DFT results

formula	symmetry	case	functional	result	experiment
Ta4Ge4P	P1	no spin	DFT (r2SCAN)	density 11.67 g/cm³; cohesive energy 5.72 eV/atom; states at Fermi level 0.45 per eV per atom	-
rhombohedral Bi1 Sm1 Te3	R3m	-	HSE06+D3	density 7.53 g/cm³; energy above competing phases 71 meV/atom	-
monoclinic C12 Cd11 N24 Pd1	C2/m	-	B3LYP	density 4.62 g/cm³; energy above competing phases 158 meV/atom	-
calcite-type gallium orthoborate	-	-	DFT (r2SCAN)	density 4.98 g/cm³; energy above competing phases -28 meV/atom; cohesive energy 5.85 eV/atom	-
orthorhombic B1 Tb1	Cmcm	-	r²SCAN+D4	density 7.69 g/cm³; energy above competing phases 4 meV/atom; states at Fermi level 0.61 per eV per atom	-
β-bismuth iron oxide	Pnma	-	r²SCAN+rVV10	density 8.78 g/cm³; energy above competing phases 16 meV/atom; cohesive energy 4.73 eV/atom	BiFeO3 (phase not stated): density = 8.38 g/cm³ (ceramic, X-ray density, nominal composition, minor impurity phases present, X-ray diffraction)
tetragonal Ge1 O4 Ti1	P-421m	-	r²SCAN+rVV10	density 5.21 g/cm³; energy above competing phases 46 meV/atom; cohesive energy 5.99 eV/atom	-
tetragonal Co1 Ga2 Mn1	P4/mmm	-	DFT (r2SCAN)	density 8.22 g/cm³; energy above competing phases 49 meV/atom; cohesive energy 3.59 eV/atom; states at Fermi level 0.40 per eV per atom	-
orthorhombic Co1 La4 Li1 O8	Cmmm	-	DFT (r2SCAN)	density 6.92 g/cm³; energy above competing phases -6 meV/atom; cohesive energy 6.33 eV/atom	-
orthorhombic Pd3 Sr4 Zn1	Pmm2	-	r²SCAN+rVV10	density 5.50 g/cm³; energy above competing phases 28 meV/atom; cohesive energy 3.35 eV/atom; states at Fermi level 0.53 per eV per atom	-
triclinic Be15 O16 V1	P1	-	DFT (r2SCAN)	density 3.19 g/cm³; energy above competing phases 97 meV/atom; cohesive energy 6.18 eV/atom	-
monoclinic Ge2 Ni1 Pt1	P21/m	-	DFT (r2SCAN)	density 11.11 g/cm³; energy above competing phases -12 meV/atom; cohesive energy 4.89 eV/atom; states at Fermi level 0.38 per eV per atom	-
monoclinic Ca8 O38 Ta11 V1	P2	NM calculation	r²SCANh	density 6.28 g/cm³	-
ullmannite-type PdSbS	-	-	r²SCAN+rVV10	density 7.20 g/cm³; energy above competing phases -57 meV/atom; cohesive energy 3.90 eV/atom; states at Fermi level 0.35 per eV per atom	-
monoclinic C64 Mg1 O64 Ru15	C2/m	-	r²SCAN+rVV10	density 2.53 g/cm³; energy above competing phases 282 meV/atom; cohesive energy 6.08 eV/atom	-
monoclinic Nb2 Te3	C2/m	NM calculation	r²SCAN+rVV10	density 7.62 g/cm³; cohesive energy 4.75 eV/atom; states at Fermi level 0.406 per eV per atom	-
tetragonal Ag1 Zr2	I4/mmm	-	DFT (r2SCAN)	density 7.54 g/cm³; energy above competing phases -16 meV/atom; cohesive energy 4.85 eV/atom; states at Fermi level 0.53 per eV per atom	-
monoclinic Fe1 Ni15 O32 Si8	C2/m	-	hybrid DFT (HSE06)	density 5.31 g/cm³	-
La24Ti11GeO60	Pm	-	DFT (r2SCAN)	density 5.47 g/cm³; energy above competing phases 3 meV/atom; cohesive energy 6.96 eV/atom	-
orthorhombic Ge2 Ta1 Th1	Pnma	-	r²SCAN+rVV10	density 11.08 g/cm³; energy above competing phases 133 meV/atom; cohesive energy 6.24 eV/atom; states at Fermi level 0.56 per eV per atom	-
ZnGa2TiN4	I-42m	-	r²SCAN+rVV10	density 5.53 g/cm³; energy above competing phases 41 meV/atom; cohesive energy 4.85 eV/atom	-
monoclinic Ag1 Cr3 O8	C2/m	-	r²SCAN+rVV10	density 4.20 g/cm³; energy above competing phases -5 meV/atom; cohesive energy 4.86 eV/atom	-
hexagonal As1 Co1 Ni1	P-62m	-	DFT (r2SCAN)	density 8.98 g/cm³; cohesive energy 4.23 eV/atom; states at Fermi level 0.314 per eV per atom	-
monoclinic Sc5 Se6	C2/m	-	r²SCAN+rVV10	density 4.90 g/cm³; energy above competing phases -24 meV/atom; cohesive energy 5.35 eV/atom; states at Fermi level 0.47 per eV per atom	-
monoclinic Ag1 As3 Sn2	Cc	-	DFT (r2SCAN)	density 5.68 g/cm³; energy above competing phases 10 meV/atom; cohesive energy 3.04 eV/atom; states at Fermi level 0.02 per eV per atom	-
triclinic Mo2 O12 P3	P1	-	r²SCAN+U	density 3.35 g/cm³; energy above competing phases 17 meV/atom	-
thortveitite-type Sc2Ge2O7	C2/m	-	DFT (r2SCAN)	density 4.20 g/cm³; energy above competing phases 11 meV/atom; cohesive energy 6.01 eV/atom	-
monoclinic Dy6 S4 Tl1	C2/m	-	DFT (r2SCAN)	density 8.26 g/cm³; energy above competing phases 92 meV/atom; states at Fermi level 0.35 per eV per atom	-
tetragonal Dy2 Ni1 Sb4	P-4m2	-	r²SCAN+rVV10	density 8.48 g/cm³; energy above competing phases 21 meV/atom; states at Fermi level 0.40 per eV per atom	-
defect chalcopyrite zinc aluminum selenide	-	-	r²SCAN+rVV10	density 4.35 g/cm³; energy above competing phases -28 meV/atom; cohesive energy 3.83 eV/atom	density = 4.37 g/cm³ (chalcopyrite type)
ScGa(BO3)2	R-3	-	DFT (r2SCAN)	density 4.15 g/cm³; energy above competing phases -1 meV/atom; cohesive energy 6.41 eV/atom	-
monoclinic Bi3 S6 Sb1	P21/m	-	r²SCAN+rVV10	density 6.27 g/cm³; energy above competing phases 2 meV/atom; cohesive energy 3.31 eV/atom	-